Formula & Case & Theory & Remark & Result \\
\hline
Si(100)-2×1 surface with one OH and one H per dimer and all OH groups aligned on one side of the row & reaction O-H* + Ti(NMe2)4 → O-Ti(NMe2)3* + HNMe2 (first ligand exchange), cell area 1.18 nm² & r²SCAN+rVV10 & not checked against measurements & reactant adsorption energy (negative if bound) -1.01 eV; net energy change from isolated reactants to isolated products -1.43 eV; ΔE from infinitely separated reactants to infinitely separated products for the best of the sites tested -1.54 eV; reaction energy ΔE$_{r}$ before product desorption, referenced to the separated reactants -2.09 eV; ΔE$_{des}$ (gaseous product) 0.66 eV \\
hydroxylated monoclinic ZrO2(-111), with 4.5 bridging OH per nm² & reaction O-H* + ZrBr4 → O-ZrBr3* + HBr (first ligand exchange), 1.33 nm² cell & ωB97M-V//r²SCAN+rVV10 & not checked against measurements & adsorption energy before reaction (negative if bound) -3.43 eV; E(separated products) − E(separated reactants) -2.23 eV; energy of the adsorbed products relative to the separated reactants, before desorption -2.92 eV; energy required to desorb the gaseous product 0.69 eV \\
α-cristobalite SiO$_{2}$(101) at a hydroxyl coverage of 4.9 nm⁻² (one OH per silanol Si) & reaction Zn-O-H* + ZrCl4 → Zn-O-ZrCl3* + HCl (next cycle's ligand exchange; following O-H* + ZnMe2 → O-ZnMe* + CH4 and then O-ZnMe* + H2O → O-Zn(OH)* + CH4; the grafted Zn is bonded to one O and one OH of the surface), cell area 1.63 nm² & HSE06-D3(BJ)//r²SCAN+rVV10 with a ωB97M-V cluster correction & not checked against measurements & reactant adsorption energy (negative if bound) -2.14 eV; net energy change from isolated reactants to isolated products -0.64 eV; reaction energy ΔE$_{r}$ before product desorption, referenced to the separated reactants -1.06 eV; ΔE$_{des}$ (gaseous product) 0.42 eV \\
bare InN(11$\bar{2}$0) surface & reaction N2H4(g) → NH2* + NH2* (dissociative adsorption; NH2 goes to the N atom and NH2 to the In atom) at two bonded surface atoms (bare In and bare N), 1.40 nm² supercell & RPBE//r²SCAN+rVV10 & not checked against measurements & adsorption energy before reaction (negative if bound) -1.05 eV; energy of reaction, from isolated reactants to product -0.83 eV \\
H/Ge(001)-(2×1), H-covered everywhere but the reaction site & reaction SiH3Cl(g) → SiH3* + Cl* (dissociative adsorption; SiH3 goes to the Ge atom and Cl to the Sn atom) at neighbouring atoms of two dimers in one row (bare Ge and bare Sn), 2.56 nm² supercell & r²SCAN+rVV10 & not checked against measurements & adsorption energy before reaction (negative if bound) -0.47 eV; energy of reaction, from isolated reactants to product -1.67 eV \\
β-Si$_{3}$N$_{4}$(0001) with a mixed termination of 6.0 NH$_{2}$ nm⁻² and 6.0 NH nm⁻² & etch step (*N)2(*NH)Si(OCH3) + HF(g) → (*N)2SiF(OCH3)···*NH2 (HF adding across the Si-N back bond (to *NH)), cell area 1.50 nm² & HSE06-D3(BJ)//r²SCAN+rVV10 & not checked against measurements & reactant adsorption energy (negative if bound) -0.76 eV \\
clean InAs(111)B-(2×2) surface & reaction AsH3(g) → AsH2* + H* (dissociative adsorption) at two atoms of one trimer (bare As and bare As), 1.92 nm² supercell & r²SCAN+rVV10 & not checked against measurements & adsorption energy before reaction (negative if bound) -0.28 eV \\
fluorinated bixbyite In$_{2}$O$_{3}$(111) with 3.4 F/nm² & ligand transfer F* + SiCl2(CH3)2 → Cl* + SiFCl(CH3)2, which hands Cl to a top In atom (originally bonded to 3 O and 3 F), 1.78 nm² supercell & ωB97M-V//r²SCAN+rVV10 & not checked against measurements; the reagent may bind far more strongly at the surface's O & adsorption energy before reaction (negative if bound) -0.50 eV \\
MgCl$_{2}$ surface with (10$\bar{1}$4) orientation & ligand transfer Cl* + Zn(C2H5)2 → C2H5* + ZnCl(C2H5), which hands C2H5 to a top Mg atom (originally bonded to 5 Cl), 1.56 nm² supercell & ωB97M-V//r²SCAN+rVV10 & not checked against measurements & adsorption energy before reaction (negative if bound) -0.74 eV; ΔE from separated reactants to adsorbed products, prior to desorption 0.48 eV; reaction energy from the separated reactants to the separated products, in the surface's lowest form found 1.01 eV \\
monolayer MoS2, with one top S in 16 missing & reaction WF6 → WF5* + F* (dissociative adsorption), 1.40 nm² cell & rev-vdW-DF2//r²SCAN+rVV10 & not checked against measurements & adsorption energy before reaction (negative if bound) -0.26 eV; energy of reaction, from isolated reactants to product 0.65 eV \\
CuCl(110) & ligand transfer Cl* + SiI(CH3)3 → I* + SiCl(CH3)3, which hands I to a top Cu atom (originally bonded to 3 Cl), 1.60 nm² cell & r²SCAN+rVV10 & not checked against measurements; the whole slab distorted, so it may not be the real surface & adsorption energy before reaction (negative if bound) -0.76 eV; energy of reaction between the separated reactants and the separated products -0.41 eV; ΔE from separated reactants to adsorbed products, prior to desorption -0.75 eV; E$_{des}$(product) 0.33 eV; reaction energy from the separated reactants to the separated products, in the surface's lowest form found -0.69 eV \\
adsorbate-free rutile-type TiO$_{2}$(110) & ligand transfer O* + COCl2 → O-COCl* + Cl*, which hands Cl to a top Ti atom (originally bonded to 5 O), 1.15 nm² supercell & RPBE//r²SCAN+rVV10 & not checked against measurements; sensitive to the slab's thickness & adsorption energy before reaction (negative if bound) 0.14 eV; reaction energy referenced to the separated reactants -0.89 eV \\
monolayer MoSe2 & etch step ClF3(g) → ClF2 (near the surface, with no covalent bond to it) + F (on 1 Se), where the ClF2 is held as an anion (ClF3 breaking its Cl-F bond), 1.51 nm² cell & HSE06-D3(BJ)//r²SCAN+rVV10 & not checked against measurements & reactant adsorption energy (negative if bound) -0.34 eV; ΔE$_{rxn}$ from isolated reactants to product -0.86 eV \\
Si$_{0.5}$Ge$_{0.5}$(100)-(2×1) with one Cl per dimer atom & etch step (*Ge)SiCl3 + Cl(g) → *Ge• + SiCl4(g) (Cl• breaking the last Si-Ge back bond, from the Si side; once the site has reacted with 2 Cl2), at a site where one Si atom starts bonded to Cl at 2.07, Cl at 2.07, Cl at 2.09, Cl at 2.68, Ge at 2.55 Å, 1.22 nm² cell & RPBE//r²SCAN+rVV10 & not checked against measurements; includes the strain of a crowded layer; one random arrangement of the alloy; without the halogen atom's spin-orbit coupling & adsorption energy before reaction (negative if bound) -0.19 eV \\
hydroxylated α-Al$_{2}$O$_{3}$(0001) (5.1 terminal OH nm⁻², 5.1 bridging OH nm⁻²) & reaction O-H* + GaMe3 → O-GaMe2* + CH4 (first ligand exchange), cell area 1.37 nm² & HSE06-D3(BJ)//r²SCAN+rVV10 & not checked against measurements & reactant adsorption energy (negative if bound) -0.96 eV; net energy change from isolated reactants to isolated products -1.97 eV; ΔE from infinitely separated reactants to infinitely separated products for the best of the sites tested -2.20 eV; reaction energy ΔE$_{r}$ before product desorption, referenced to the separated reactants -1.96 eV \\
amorphous Ta$_{2}$O$_{5}$ with an areal OH density of 4.7 groups/nm² & reaction O-AlMe(OiPr)* + H2O → O-Al(OH)(OiPr)* + CH4 (co-reactant's ligand exchange; following O-H* + AlMe2(OiPr) → O-AlMe(OiPr)* + CH4; the grafted Al is bonded to one O and one OH of the surface), 1.27 nm² supercell & RPBE//r²SCAN+rVV10 & not checked against measurements; one patch of a glass that a learned potential made & adsorption energy before reaction (negative if bound) -0.28 eV; E(separated products) − E(separated reactants) -1.31 eV; E$_{rxn}$ at the most stable site found (separated products vs. separated reactants) -1.38 eV; energy of the adsorbed products relative to the separated reactants, before desorption -1.13 eV; energy required to desorb the gaseous product -0.18 eV \\
MgF$_{2}$ surface with (110) orientation & ligand transfer F* + In(CH3)3 → CH3* + InF(CH3)2, which hands CH3 to a top Mg atom (originally bonded to 5 F), 1.58 nm² supercell & HSE06-D3(BJ)//r²SCAN+rVV10 & not checked against measurements & adsorption energy before reaction (negative if bound) -1.17 eV \\
LiF surface with (100) orientation & ligand transfer F* + SiF3Cl → Cl* + SiF4, which hands Cl to a top Li atom (originally bonded to 5 F), 1.18 nm² supercell & rev-vdW-DF2//r²SCAN+rVV10 & not checked against measurements & adsorption energy before reaction (negative if bound) -0.18 eV; energy of reaction between the separated reactants and the separated products -0.15 eV; ΔE from separated reactants to adsorbed products, prior to desorption -0.31 eV; E$_{des}$(product) 0.16 eV \\
bare GaAs(110) surface & reaction Zn(C2H5)2(g) → ZnC2H5* + C2H5* (dissociative adsorption; ZnC2H5 goes to the As atom and C2H5 to the Ga atom) at two bonded surface atoms (bare Ga and bare As), 1.35 nm² supercell & ωB97M-V//r²SCAN+rVV10 & not checked against measurements & adsorption energy before reaction (negative if bound) -0.98 eV; energy of reaction, from isolated reactants to product -1.63 eV \\
Ge(100)-(2×1), with one F on each dimer atom & etch step (*Ge)2(*GeF)GeF + MeOH(g) → (*Ge)2(*GeF)Ge(OCH3) + HF(g) (MeOH replacing F), 1.28 nm² cell & HSE06-D3(BJ)//r²SCAN+rVV10 with a CCSD(T) cluster correction & not checked against measurements & reactant adsorption energy (negative if bound) -0.67 eV; net energy change from isolated reactants to isolated products -0.11 eV; reaction energy before product desorption (relative to isolated reactants) -0.63 eV; E$_{des}$ of the gaseous product 0.52 eV \\
CuCl$_{2}$ surface with (001) orientation & ligand transfer Cl* + Sn(acac)2 → acac* + SnCl(acac), which hands acac to a top Cu atom (originally bonded to 4 Cl), 1.67 nm² supercell & RPBE//r²SCAN+rVV10 & not checked against measurements; a lower magnetic state may exist; its electronic state is in doubt; the gas is oxidised by the surface as it binds & adsorption energy before reaction (negative if bound) -0.68 eV \\
bare TiN(100) & reaction SiCl4 → SiCl3* + Cl* (dissociative adsorption), 1.16 nm² cell & r²SCAN+rVV10 & not checked against measurements & adsorption energy before reaction (negative if bound) -2.17 eV; energy of reaction, from isolated reactants to product -2.45 eV; reaction energy relative to the separated reactants, product at the best site found -2.69 eV \\
hydroxylated monoclinic HfO$_{2}$($\bar{1}$11) with 2.3 terminal OH, 2.3 bridging OH and 2.3 H$_{2}$O per nm² & reaction O-H* + SiH2(NEt2)2 → O-SiH2(NEt2)* + HNEt2 (first ligand exchange), 1.31 nm² supercell & RPBE//r²SCAN+rVV10 & not checked against measurements & adsorption energy before reaction (negative if bound) 0.57 eV; E$_{rxn}$ at the most stable site found (separated products vs. separated reactants) 0.10 eV \\
La$_{2}$O$_{3}$ (0001) (hexagonal, hydroxylated, 10.0 OH/nm²) & reaction O-H* + Ti(NMe2)4 → O-Ti(NMe2)3* + HNMe2 (first ligand exchange), 1.20 nm² supercell & r²SCAN+rVV10 & not checked against measurements & adsorption energy before reaction (negative if bound) -1.38 eV; E(separated products) − E(separated reactants) -1.64 eV; E$_{rxn}$ at the most stable site found (separated products vs. separated reactants) -1.91 eV; energy of the adsorbed products relative to the separated reactants, before desorption -1.94 eV; energy required to desorb the gaseous product 0.29 eV \\
GaN(0001):H & reaction N2H4(g) + H* → N2H3* + H2(g) (exchange with a surface group; the molecule's H atom bonds to the surface group's H atom, and the rest of the molecule stays on the surface) at a surface Ga atom, 3/4 ML H, 1.05 nm² supercell & rev-vdW-DF2//r²SCAN+rVV10 & not checked against measurements & adsorption energy before reaction (negative if bound) -1.69 eV; E(separated products) − E(separated reactants) -1.19 eV; energy of the adsorbed products relative to the separated reactants, before desorption -1.35 eV; energy required to desorb the gaseous product 0.16 eV \\
otherwise bare GaSb(110) & reaction PH3(g) + Cl* → PH2* + HCl(g) (exchange with a surface group; the molecule's H atom bonds to the surface group's Cl atom, and the rest of the molecule stays on the surface) at a surface Ga atom, next to an H-covered Sb atom, in-plane cell area 1.58 nm² & RPBE//r²SCAN+rVV10 & not checked against measurements & adsorption energy before reaction (negative if bound) -0.31 eV; E(separated products) − E(separated reactants) 0.75 eV; energy of the adsorbed products relative to the separated reactants, before desorption 0.72 eV; energy required to desorb the gaseous product 0.03 eV \\
fluorine-terminated diamond(100) (2×1), a single F on every dimer atom & etch step (*C)2(*CF)CF + H(g) → (*C)(*CF)CHF + *C• (H• breaking the C-C back bond), 1.01 nm² supercell & RPBE//r²SCAN+rVV10 & not checked against measurements & adsorption energy before reaction (negative if bound) 0.03 eV; reaction energy referenced to the separated reactants 1.71 eV \\
4H-SiC(0001) with every top Si atom capped by one OH & reaction O-H* + SiH3(NiPr2) → O-SiH3* + HNiPr2 (first ligand exchange), 0.98 nm² supercell & ωB97M-V//r²SCAN+rVV10 & not checked against measurements; on the hexagonally stacked one of this polytype's two terraces & adsorption energy before reaction (negative if bound) -0.59 eV; E(separated products) − E(separated reactants) -0.62 eV \\
Al (111) surface, no adsorbates & etch step CH3Cl(g) → CH3 (on 1 Al) + Cl (on 1 Al) (CH3Cl breaking its C-Cl bond), 1.10 nm² supercell & RPBE//r²SCAN+rVV10 & not checked against measurements & adsorption energy before reaction (negative if bound) 0.09 eV; reaction energy referenced to the separated reactants -1.22 eV \\
unpassivated Pt(111) surface & reaction Ti(NMe2)4 → Ti(NMe2)3* + NMe2* (dissociative adsorption), 1.07 nm² supercell & RPBE//r²SCAN+rVV10 & not checked against measurements; its electronic state is in doubt & adsorption energy before reaction (negative if bound) 0.64 eV; reaction energy relative to the separated reactants, product at the best site found 0.77 eV \\
clean Ge(001)-2×1 & reaction SiH2Cl2(g) → SiHCl2* + H* (dissociative adsorption; SiHCl2 goes to the Ge atom and H to the Ga atom) at the two atoms of one dimer (bare Ge and bare Ga), 2.56 nm² cell & r²SCAN+rVV10 & not checked against measurements & adsorption energy before reaction (negative if bound) -0.56 eV; energy of reaction, from isolated reactants to product -1.14 eV \\
clean (110) surface of GaP & reaction PH2C(CH3)3(g) → PHC(CH3)3* + H* (dissociative adsorption; PHC(CH3)3 goes to the Ga atom and H to the P atom) at two bonded surface atoms (bare Ga and bare P), cell area 1.25 nm² & RPBE//r²SCAN+rVV10 & not checked against measurements & reactant adsorption energy (negative if bound) -0.30 eV; reaction energy ΔE$_{r}$ with respect to the isolated reactants 0.00 eV \\